Simulation summary

LaPd8Cu4 (space group No. 12), neutral palladium vacancy (VPd) (14-fold site), 26-atom cell, from the pure elements by r2SCAN+SOC (remark: doubtful: it includes the strain energy of another functional's geometry) -> defect formation energy 1.39 eV
Y3Ru3Zn8 (space group No. 12), neutral yttrium vacancy (VY) (12-fold site), 28-atom cell, from the pure elements by r²SCAN -> defect formation energy 3.09 eV
CaAuAl (space group No. 62), neutral gold self-interstitial (Au_i), 24-atom cell, from the pure elements by HSE (remark: doubtful: it includes the strain energy of another functional's geometry) -> defect formation energy 1.41 eV
Sr2Pd4GeBi3 (space group P-4m2), neutral Pd vacancy (site 2 of 3), 30-atom cell, from the pure elements by GGA-PBEsol -> defect formation energy 0.68 eV
Ti2Rh (space group Cmcm), neutral Ti vacancy (next to 4 Rh and 10 Ti), 36-atom cell, Ti-rich by GGA-PBEsol -> defect formation energy 2.29 eV
Ga5AlAs2Sb4 (space group No. 25), neutral hydrogen at an interstitial site (H_i), 24-atom cell, from the pure elements by HSE (remark: doubtful: it includes the strain energy of another functional's geometry) -> defect formation energy 1.72 eV
Ti7Al (space group Fm-3m), neutral Al-on-Ti antisite (next to 2 Al and 10 Ti), 32-atom cell, Ti-rich by optB88-vdW (remark: doubtful: it includes the strain energy of another functional's geometry) -> defect formation energy -0.18 eV
NiSbAs (space group No. 31), neutral nitrogen at an interstitial site (N_i), 24-atom cell, from the pure elements by r²SCAN -> defect formation energy 2.51 eV